First-principles data

crystal	system	functional	remark	quadrupole coupling C_Q of ¹⁷O [MHz]
low-density amorphous InGaZnO4 (5.24 g/cm³)	O atom (bonded to 1 In and 2 Ga; 2.53 Å from the defect) at interstitial H (charge -1; as H on metal; nearest metals In at 1.9 Å, In at 2.1 Å, Ga at 3.1 Å, Ga at 3.1 Å and Zn at 3.4 Å)	LAK on r²SCAN geometries	such values missed their lab check; a learned potential made the glass; usually not the lowest form at this charge	5.41